Calculated properties

At the r2SCAN meta-GGA level, K3Si3B2O10Cl (space group P2_12_12, #18) shows a magnetic moment of 0.00 Bohr magnetons per atom.

According to r2SCAN+rVV10, BaIn4Te (space group Cmcm, #63) has a magnetic moment of 0.00 Bohr magnetons per atom.

At the DFT (PBEsol) level, CsHgSb (space group P63/mmc) shows a magnetic moment of 0.00 Bohr magnetons per atom.

According to r2SCAN meta-GGA, RbNaAu (space group Pnma, #62) has a magnetic moment of 0.00 Bohr magnetons per atom.

At the r2SCAN meta-GGA level, CsSbN2 (space group C2/c, #15) shows a magnetic moment of 0.00 Bohr magnetons per atom.

According to r2SCAN meta-GGA, RbOCN (space group P4/nmm) has a magnetic moment of 0.00 Bohr magnetons per atom.

According to r2SCAN meta-GGA, LaYSi2 (space group Cmcm) (remark: the magnetic order is undecided) has a magnetic moment of 0.09 Bohr magnetons per atom.

At the r2SCAN meta-GGA level, zinc-blende MgS shows a magnetic moment of 0.00 Bohr magnetons per atom.

According to DFT (PBE), SrCuSF (space group Cmme, #67) has a magnetic moment of 0.00 Bohr magnetons per atom.

According to r2SCAN meta-GGA, Na2ZnSe2 (space group I-42d, #122) has a magnetic moment of 0.00 Bohr magnetons per atom.

At the r2SCAN meta-GGA level, defect stannite ZnGa2Se4 shows a magnetic moment of 0.00 Bohr magnetons per atom.

According to r2SCAN meta-GGA, Ca4NCl5 (space group C2/m, #12) has a magnetic moment of 0.00 Bohr magnetons per atom.

At the r2SCAN meta-GGA level, Zr3CdAl (space group Cmcm) shows a magnetic moment of 0.00 Bohr magnetons per atom.

According to r2SCAN meta-GGA, NaInTi2O6 (space group Pmn2_1, #31) has a magnetic moment of 0.00 Bohr magnetons per atom.

At the r2SCAN meta-GGA level, RbMoSbO6 (space group Ima2) shows a magnetic moment of 0.00 Bohr magnetons per atom.

According to r2SCAN meta-GGA, Mg3Au2 (space group P4/mbm, #127) has a magnetic moment of 0.00 Bohr magnetons per atom.